First-principles data

La₃MgAl₂O₉ (No. 164) by DFT (r2SCAN) → plasma frequency ωp 1.59 eV, root mean square (RMS) electron velocity on the Fermi surface 1.61 ×10⁵ m/s, figure of merit ρ0λ 33.5 ×10⁻¹⁶ Ω m², minimum unscreened plasma frequency 1.24 eV, maximum plasma frequency 1.74 eV, figure of merit ρλ along the optimal transport axis 28.7 ×10⁻¹⁶ Ω m²
Sc₃Zr₃Al₂ (No. 47) by DFT (r2SCAN) → plasma frequency ωp 2.31 eV, root mean square (RMS) electron velocity on the Fermi surface 2.29 ×10⁵ m/s, figure of merit ρ0λ 23.1 ×10⁻¹⁶ Ω m², minimum unscreened plasma frequency 2.06 eV, maximum plasma frequency 2.48 eV, figure of merit ρλ along the optimal transport axis 19.4 ×10⁻¹⁶ Ω m²
CeAuSiH (No. 164) by DFT (r2SCAN) → plasma frequency ωp 2.19 eV, root mean square (RMS) electron velocity on the Fermi surface 3.32 ×10⁵ m/s, figure of merit ρ0λ 36.6 ×10⁻¹⁶ Ω m², minimum unscreened plasma frequency 2.12 eV, maximum plasma frequency 2.33 eV, figure of merit ρλ along the optimal transport axis 29.7 ×10⁻¹⁶ Ω m²
Y2MgCo2 (Cmmm) by DFT (r2SCAN) → plasma frequency ωp 2.66 eV, root mean square (RMS) electron velocity on the Fermi surface 2.95 ×10⁵ m/s, figure of merit ρ0λ 22.6 ×10⁻¹⁶ Ω m², minimum unscreened plasma frequency 2.58 eV, maximum plasma frequency 2.79 eV, figure of merit ρλ along the optimal transport axis 19.5 ×10⁻¹⁶ Ω m²